O vacancy with added NH near the interface of HfO2/SiO2 on Si(001), depth 0.1 Å into a-SiO₂ above interface 1, the upper Si(001) face by DFT-HSE06 (remark: one site in one model; not checked against measurements) -> passivation ΔE referenced to molecular N₂ and H₂, midgap Fermi level of Si, negative if exothermic -1.76 eV, ΔEr of passivation by NH₃ releasing H₂ (ΔEr < 0 exothermic), EF = midgap of Si -0.65 eV
otherwise H-covered Ge(001)-2×1, reaction SiHCl3(g) → SiHCl2* + Cl* (dissociative adsorption; SiHCl2 goes to the Ge atom and Cl to the Ga atom) at the two atoms of one dimer (bare Ge and bare Ga), 2.56 nm² cell by HSE06-D3(BJ)//r2SCAN+rVV10 with a ωB97M-V cluster correction (remark: not checked against measurements) -> reactant adsorption energy (negative if bound) -0.65 eV
H-Ge(110) surface with each top Ge atom singly terminated, etch step (*Ge)(*GeH)2GeBr + H2O(g) → (*Ge)(*GeH)GeBr(OH) + *GeH2 (H2O breaking the Ge-Ge chain bond), simulation box with 1.36 nm² in-plane area by r2SCAN+rVV10 (remark: not checked against measurements) -> E_ads of the reactant (negative if bound) -0.23 eV, reaction energy ΔEr (product relative to isolated reactants) 1.28 eV
zinc-blende GaAs (F-43m), N on As's site next to a vacancy of As, charge +3, Cs symmetry, atom: the defect's N, with 4 Ga as neighbours by DFT-r2SCAN -> largest principal self-force constant with all other atoms frozen 13.6 eV/Å², intermediate principal value of the onsite force-constant tensor Φii (all other atoms clamped) 9.85 eV/Å², on-site force constant along the softest direction (all other atoms fixed) 8.01 eV/Å²
beta-Ga2O3 (C2/m), F on O's site next to Fe on Ga's site, charge +1, spin 5/2, on the O site with 3 Ga at a mean 1.91 Å and the Ga site with 6 O at a mean 2.00 Å, about C1 symmetry, nucleus: O with 2 Ga at 1.84 to 1.96 Å and 1 Fe at 1.93 Å, 1.93 Å from the atom with the most spin by PBEsol on HSE06 geometries -> ¹⁷O isotropic hyperfine coupling constant -13.6 MHz, anisotropic ¹⁷O hyperfine coupling constant b (A∥ = a + 2b) -2.03 MHz, ¹⁷O nuclear quadrupole coupling e²Qq/h 4.03 MHz, N↑ − N↓ in the atom's Voronoi cell 0.193 electrons
o-HfO₂ (Pca2₁), complex formed by substitutional titanium on the hafnium site and substitutional silicon on the hafnium site, charge -3, spin 3/2, about C1 symmetry, nucleus: O with 1 Si at 1.70 Å and 2 Hf at 2.09 to 2.23 Å, 3.18 Å from the atom with the most spin by DFT-HSE06 (remark: a state with opposed spins is lower; the ground state is unsure; the electron may be partly the host's own; the sign means little, as η is near 1) -> ¹⁷O nuclear quadrupole coupling e²Qq/h 3.63 MHz, electric field gradient asymmetry parameter 0.98
a bilayer of ZrSSe (S-Zr-Se from the bottom) in AbC CaB stacking, sites lettered from the bottom, anions in capitals by DFT (LDA) (remark: not checked against measurements) -> relative stacking energy (AbC AbC taken as zero) 79.83 meV per unit cell, interlayer separation measured between the facing planes of atoms 3.384 Å, ΔV (top vacuum − bottom vacuum) -179.4 mV
the transition state of the gas-phase ligand exchange WH(O)F3 + BH3 → WH2(O)F2 + BH2F, singlet path, step 2 of 2 by ωB97X-D3(BJ) -> unsigned imaginary frequency νi 81 cm⁻¹, sum of Hirshfeld atomic charges Σq over the fragment from reactant 1 -0.10 e
Al₂MgO₄ spinel, iron interstitial by DFT-r2SCAN (remark: this charge state isn't settled) -> shortest Fe–O bond length, q = +4 1.82 Å
the reaction HCHO* → HCO* + H* on Rh(111) precovered with 6.0 Cl per nm², 1.01 nm² cell by r2SCAN+rVV10//rev-vdW-DF2 (remark: the same calculation in rev-vdW-DF2 missed its lab check on clean surfaces' barriers; any barrier to entering the layer is left out; the slab's lower magnetic state isn't used) -> transition-state energy relative to the gas-phase reactant -0.67 eV
HfZrO4 (Pc), C on O's site next to Ti on Hf's site, polar orthorhombic phase, Hf and Zr in alternate (001) planes, charge +1, spin 1/2, on the O site with 2 Hf and 1 Zr at a mean 2.11 Å, about C1 symmetry, nucleus: O with 2 Zr at 2.00 to 2.08 Å and 1 Ti at 2.33 Å, 2.64 Å from the atom with the most spin by DD-PBE0 on HSE06 geometries (remark: this charge is never the stable one; the sign means little, as η is near 1) -> ¹⁷O nuclear quadrupole coupling e²Qq/h -1.49 MHz
wurtzite ZnO (P63mc), Cu on Zn's site next to a vacancy of O, net spin 0 μB at charge +1 and 1 μB at charge 0 by DFT-HSE06 (remark: one charge is never the lowest (negative U)) -> ΔQ in the one-dimensional configuration coordinate diagram (+1/0) 10.72 amu^½ Å, maximum ionic displacement between the +1 and 0 charge states 0.73 Å